{"compound": "4H-SiC", "system": "Re_Si, 4H polytype, charge +1, spin 1, on the quasi-cubic site of Si, about C3v symmetry, nucleus: Si with 4 C at 1.87 to 1.91 Å, 3.09 Å from the atom with the most spin, mean of 3 alike", "method": "hybrid DFT (HSE06)", "net spin on the atom (in its Voronoi cell) [electrons]": 0.022, "net s spin on the atom (in its PAW sphere) [electrons]": 0.006, "net p spin on the atom (in its PAW sphere) [electrons]": 0.012, "net d spin on the atom (in its PAW sphere) [electrons]": 0.001}